Simulation summary

bare m-HfO$_{2}$(001) surface, C atom (bonded to 3 H and Al; one of 2 alike) of intact adsorbed AlMe2(OiPr), coverage 0.95 × 10¹⁴ cm⁻² by r2SCAN+rVV10 (remark: the surface is metastable, as it has a lower form; at best metastable, as a reacted form is lower; a bond of the surface opens) -> minimum C–H bond length 1.09 angstrom, longest C–H bond 1.10 angstrom, C–Al bond length 1.95 angstrom, z − z(top heavy atom of the adsorbate-free surface) 2.9 angstrom
hydroxylated α-Al2O3(0001), with 15.3 bridging OH per nm², C atom (in C4H10AlO2; bonded to 3 H and C; one of 2 alike) of the adsorbed product of the step O-AlMe(OiPr)* + H2O2 → O-Al(OMe)(OiPr)* + H2O (earlier: AlMe2(OiPr) monomer binds at O-H and loses Me as CH4), coverage 0.73 per nm² by r2SCAN+rVV10 (remark: the product may have lower forms) -> minimum C–H bond length 1.09 angstrom, longest C–H bond 1.10 angstrom, bonded C–C distance 1.52 angstrom, z − z(top heavy atom of the adsorbate-free surface) 4.1 angstrom
Si0.5Ge0.5(100), with OH on each dimer's Si and H on its Ge, on alternate sides of the row, C atom (in C8H25HfN4; bonded to 3 H and N; C-N 1.44 Å; one of 6 alike) of reacted Hf(NMe2)4 (turned into C8H25HfN4 (with H from the slab, on O)), coverage 0.82 per nm² by r2SCAN+rVV10 (remark: one random arrangement of the alloy; other products may be lower) -> minimum C–H bond length 1.09 angstrom, longest C–H bond 1.10 angstrom, z − z(top heavy atom of the adsorbate-free surface) 4.2 angstrom
amorphous InGaZnO4 with 6.9 OH per nm², C atom (in C4H13N2OSn; bonded to 3 H and N; C-N 1.46 Å; one of 2 alike) of the adsorbed product of the step O-Sn(NMe2)3* + H2O → O-Sn(NMe2)2(OH)* + HNMe2 (earlier: Sn(NMe2)4 binds at O-H and loses NMe2 as HNMe2), coverage 0.86 per nm² by r2SCAN+rVV10 (remark: one small patch, and a learned potential made the glass; the surface is metastable, as it has a lower form; the product may have lower forms) -> minimum C–H bond length 1.09 angstrom, longest C–H bond 1.10 angstrom, z − z(top heavy atom of the adsorbate-free surface) 3.0 angstrom
bare Ru(0001), C atom (bonded to 3 H and C, and to Ru of the surface) of intact adsorbed Ru(acac)3, coverage 0.63 per nm² by r2SCAN+rVV10 (remark: partly dissociated, with a bond stretched by over 18%) -> minimum C–H bond length 1.09 angstrom, longest C–H bond 1.20 angstrom, bonded C–C distance 1.49 angstrom, C–Ru(surf) bond length 2.43 angstrom, z − z(top heavy atom of the adsorbate-free surface) 2.5 angstrom
bare (100)-oriented germanium surface with asymmetric dimers in a primitive (2×2) pattern, C atom (in C9H17N2Zr; bonded to 3 H and N; one of 4 alike) of the adsorbed product of the step ZrCp(NMe2)3 → Zr(C5H5)(NMe2)2* + NMe2*, coverage 0.78 × 10¹⁴ cm⁻² by r2SCAN+rVV10 (remark: the product may have lower forms) -> minimum C–H bond length 1.09 angstrom, longest C–H bond 1.10 angstrom, C–N bond length 1.47 angstrom, z − z(top heavy atom of the adsorbate-free surface) 2.2 angstrom
clean (0001) surface of β-Si$_{3}$N$_{4}$, C atom (bonded to 3 H and N; C-N 1.44 Å; one of 2 alike) of intact adsorbed Ti(NMe2)4, coverage 0.67 × 10¹⁴ cm⁻² by r2SCAN+rVV10 (remark: the surface is metastable, as it has a lower form; at best metastable, as a reacted form is lower) -> minimum C–H bond length 1.09 angstrom, longest C–H bond 1.10 angstrom, z − z(top heavy atom of the adsorbate-free surface) 4.7 angstrom
fully dehydroxylated α-quartz SiO$_{2}$(0001) face with surface siloxane bridges, C atom (in C3H8N; bonded to 3 H and N) of the adsorbed product of the step Hf(NEtMe)4 → Hf(NEtMe)3* + NEtMe*, coverage 0.70 × 10¹⁴ cm⁻² by r2SCAN+rVV10 (remark: the product may have lower forms) -> minimum C–H bond length 1.07 angstrom, longest C–H bond 1.09 angstrom, C–N bond length 1.50 angstrom, z − z(top heavy atom of the adsorbate-free surface) 1.3 angstrom
AlN(10-10), with one NH2 on each top Al and one H on each top N, C atom (in C9H17N2Zr; bonded to 3 H and N; one of 4 alike) of the adsorbed product of the step N-H* + ZrCp(NMe2)3 → N-Zr(C5H5)(NMe2)2* + HNMe2, coverage 1.08 per nm² by r2SCAN+rVV10 (remark: the product may have lower forms) -> minimum C–H bond length 1.09 angstrom, longest C–H bond 1.10 angstrom, C–N bond length 1.45 angstrom, z − z(top heavy atom of the adsorbate-free surface) 3.9 angstrom